{"formula": "ZrRb2Br5Cl", "sg": "I4mm, No. 107", "xc": "HSE06", "energy of mixing from Rb2ZrBr6 and Rb2ZrCl6 in the Fm-3m structure [meV/atom]": 1.185}